With LAK with a full core hole on r²SCAN geometries, we obtain for an O atom (neighbours Ga at 1.85 Å (which has 4 O), Zn at 1.94 Å (4 O), Zn at 2.00 Å (4 O)) in low-density amorphous structure of InGaZnO4 at 4.75 grams per cubic centimetre (1 eV broadening applied, energies calibrated with the experimental ZnO peak, for defect-free quenched realization 5 after reorganising to a lower-energy structure) (remark: such values missed their lab check; a learned potential made the glass) a photon energy at which the O K-edge absorption cross section first reaches 0.25 Mb of 531.47 eV, an O K-edge absorption centroid position in the 528–548 eV window of 538.44 eV, an O K-edge NEXAFS peak position (1st of 3) of 533.1 eV, an energy position of oxygen K-edge XANES peak 2 of 3 of 536.1 eV and an O K-edge absorption peak energy (3rd of 3 peaks) of 545.5 eV.

Calculations on Ni substituting for Sc at the Σ5 (310)[001] symmetric tilt grain boundary in L12 Al3Sc (1.89 solute atoms per nm²) with PBEsol + Landauer transport (remark: the same calculation in r2SCAN missed its lab check on pure metals' clean boundaries; may not be converged) yield an added area-specific resistance vs. the undoped boundary of 0.39 fΩ m², a RA product of 2.15 fΩ m², a ⟨R⟩, average electron reflection probability of 55.6 % and a Landauer conductance divided by cross-sectional area of 0.2581 ×10¹⁵ S/m².

With rev-vdW-DF2, we obtain for SiH* → H* + Si* on Co/Si-terminated CoSi2(110) (remark: this method missed its lab check) an activation energy from the adsorbed reactant of 0.63 eV.

With DFT (r2SCAN), we obtain for an O atom (bonded to 1 In, 1 Ga and 1 Zn; 3.34 Å from the defect) at an O vacancy (charge 0; the missing O was bonded to 1 In and 2 Zn; nearest metals Zn at 1.2 Å, In at 1.8 Å, Zn at 2.5 Å, Zn at 3.3 Å and Zn at 3.3 Å) in amorphous In-Ga-Zn-O (In:Ga:Zn = 2:1:3) (remark: such values missed their lab check; a learned potential made the glass) a C_Q (e²qQ/h) of ¹⁷O of 4.45 MHz and an asymmetry parameter η of the electric field gradient tensor of 0.56.

With DFT (r2SCAN), we obtain for ZrC in #225 (under [111] uniaxial tensile stress) an elastic modulus E in the small-strain limit of 397 GPa.

Calculations on gaseous SnMeBr3 (name: tribromo(methyl)tin) with binary-encounter-Bethe (BEB) theory on G0W0 levels//ωB97X-D3(BJ) (remark: not checked against measurements) yield a peak position of the electron-impact ionization cross section of 61 eV.

Calculations on a La-on-Ga substitution in corundum-type Ga2O3 (neutral charge state, relaxed off-site La, defect density 1e20 cm^-3) with r²SCAN + T-matrix and Boltzmann transport (remark: this method missed its lab check; the change in the bonds probably reaches beyond the atoms calculated) yield a ⟨τ_ph-def⁻¹⟩ at 1.5 THz (mass difference only) of 0.30 ns⁻¹, a ⟨τ_ph-def⁻¹⟩ at 2 THz (mass difference only) of 1.3 ns⁻¹, a ⟨τ_ph-def⁻¹⟩ at 3 THz (mass difference only) of 19 ns⁻¹, a ⟨τ_ph-def⁻¹⟩ at 4 THz (mass difference only) of 50 ns⁻¹, a ⟨τ_ph-def⁻¹⟩ at 6 THz (mass difference only) of 30 ns⁻¹ and a ⟨τ_ph-def⁻¹⟩ at 8 THz (mass difference only) of 30 ns⁻¹.

With DD-PBE0 on HSE06 geometries, we obtain for N on O's site next to interstitial H in HfO2 in Pca21 (charge +1, spin 1/2, on the O site with 3 Hf at a mean 2.10 Å, about C1 symmetry, nucleus: Hf with 6 O at 2.05 to 2.20 Å, 1 N at 2.13 Å and 1 H at 2.56 Å, 2.13 Å from the atom with the most spin) (remark: this charge is never the stable one; the electron may be partly the host's own) an integrated spin magnetization in the atom's Voronoi volume of -0.006 electrons.

Calculations on Al on Si's site next to Al on Si's site in Si2N2O in Cmc21 (charge 0, spin 1, about C1 symmetry, nucleus: Al with 1 O at 1.70 Å and 3 N at 1.81 to 1.87 Å, part of the defect, 1.87 Å from the atom with the most spin) with hybrid DFT (HSE06) (remark: the isotropic part lacks core polarization) yield a smallest-magnitude principal component of A(²⁷Al) of -11.0 MHz, a principal ²⁷Al hyperfine coupling of second-largest magnitude of -11.4 MHz and a largest-magnitude principal component of A(²⁷Al) of -12.0 MHz.

Calculations on an Al-on-La substitution in A-La2O3 (charge -1, Cs but nearly C3v symmetry, local vibrational mode: the 3rd highest of 4, mostly of atoms other than the defect's Al) with DFT (r2SCAN) yield a fractional contribution to the kinetic energy of the mode from one oxygen atom located 1.81 Å from the defect aluminum of 0.33, a fraction of the mode's kinetic energy on an O atom 1.79 Å from the defect's Al (largest fraction among 3 such atoms) of 0.28, a fraction of the mode's kinetic energy on an O atom 1.79 Å from the defect's Al (2nd largest fraction among 3 such atoms) of 0.21, a mode kinetic energy fraction on O at 1.79 Å from the defect Al atom (3rd highest value among 3 such neighbors) of 0.11 and a kinetic energy distribution (KED) fraction for the Al atom in the defect of 0.04.

Calculations on randomly distributed substitutional Cu on Ti sites in TiN in #225 (c = 2.9/100 per lattice site, or 6% relative to Ti sites only) with r²SCAN on PBEsol geometries yield an electronic density of states at the Fermi energy, N(E_F) of 0.37 states/(eV atom).

Calculations on a pair made of a Be-on-Ga substitution and a Ga vacancy in α-GaN (charge -1, spin 3/2, about C1 symmetry, nucleus: Ga with 4 N at 1.93 to 1.96 Å, 1.93 Å from the atom with the most spin) with hybrid DFT (HSE06) (remark: the isotropic part lacks core polarization) yield an A_iso(⁶⁹Ga) of -39.8 MHz and a ⁶⁹Ga anisotropic hyperfine parameter b (A∥ = a + 2b) of 0.62 MHz.